First-principles data

Ba3 Hf1 Nb4 O15 [#100] / r2SCAN+rVV10 / D$_{calc}$: 6.20 g cm⁻³ / energy above the convex hull of competing phases: 29 meV atom⁻¹ / energy of cohesion: 6.89 eV per atom
Ti5N2 [C2/c] / r2SCAN / shear modulus: 97 GPa / E-modulus: 247 GPa